Calculated properties

Calculations on a neutral N vacancy (VN) in hexagonal Mn2W3N5 (space group P-6m2) with DFT-r2SCAN yield a vacancy-induced change in total magnetic moment of 0.01 Bohr magnetons.

Calculations on a neutral Ag vacancy (VAg) in tetragonal Ba4AgAsSe2 (space group P4/mmm) with r²SCAN+rVV10 yield a vacancy-induced change in total magnetic moment of 0.85 Bohr magnetons.

Calculations on a neutral Sc vacancy (VSc) in orthorhombic ScAsS (space group Pnma) with DFT-r2SCAN yield a vacancy-induced change in total magnetic moment of 0.00 Bohr magnetons.

Calculations on a neutral Cu vacancy in K2CuVSe4 (space group Fddd) with r²SCAN+rVV10 yield a vacancy-induced change in total magnetic moment of 0.00 Bohr magnetons.

With DFT-r2SCAN, we obtain for a neutral O vacancy (VO) in cubic Sr8NiFe6RhO24 (space group Pm-3m) a vacancy-induced change in total magnetic moment of 0.09 Bohr magnetons.

With DFT-PBEsol, we obtain for a neutral O vacancy (VO) in rhombohedral LuBiO2 (space group R-3m) a vacancy-induced change in total magnetic moment of 0.00 Bohr magnetons.

Calculations on a neutral O vacancy (VO) in rhombohedral MgHf(BO3)2 (space group R-3) with DFT-r2SCAN yield a vacancy-induced change in total magnetic moment of 0.00 Bohr magnetons.

With DFT-r2SCAN, we obtain for a neutral N vacancy (VN) in hexagonal TiWN2 (space group P6_3/mmc) a vacancy-induced change in total magnetic moment of 2.44 Bohr magnetons.